When Cd4HgS4Se in R3m is calculated with PET-OMAD-S (machine-learned potential), the bulk modulus is 58 GPa.
When the (11$\bar{2}$0) surface of ScCsGeBr$_{6}$ in No. 149 (t$_{film}$ = 14.0 Å) is calculated with HSE06 hybrid DFT, the theoretical smallest direct gap is 3.942 eV.
We ran HSE06 hybrid DFT on a (0001)-oriented film of Pd$_{3}$Hf (about 12 Å thick, with nickel in place of the outermost palladium) and found that its theoretical band gap is 0.0 eV.
We ran AM05 on a neutral vacant magnesium site ($\mathrm{Va_{Mg}}$) (site 2 of 2) in SnMg$_{4}$SiO$_{8}$ in No. 156 (42-atom supercell, elemental reference states) (remark: doubtful: it includes the strain energy of another functional's geometry) and found that its formation energy is 10.2 eV.
When nickel incorporated on the silicon sublattice ($\mathrm{Ni_{Si}}$) (next to 1 Ir, 1 Si and 7 Y) in IrY$_{2}$Si$_{2}$ in No. 12 (sublattice concentration 1/12) is calculated with DFT (PBEsol), the substitution energy is 1.4 eV.
When ZrHf$_{2}$O in No. 5 is calculated with BLYP (remark: doubtful: it includes the strain energy of another functional's geometry), the formation energy is -1.4 eV per atom.
We ran DFT (PBEsol) on Ga$_{2}$Mn$_{2}$Sc$_{2}$C in No. 12 and found that its bulk modulus is 138 GPa.
When the (0001) surface of Cu$_{2}$Ag in No. 151 (t$_{film}$ = 13.0 Å) is calculated with HSEsol (remark: doubtful), the work function is 4.6 eV.